DFT results

[MACE-MPA-0+D3(BJ) (machine-learned potential)] Sn2GeSe6 (P-31m), biaxial ε_∥ = -1.2%, (0001) plane: atomic volume = 24.1 Å³ per atom
[PBE+D3] MgZnO2 (R3m), +1.6% biaxial strain in the (0001) plane: atomic volume = 12.5 Å³ per atom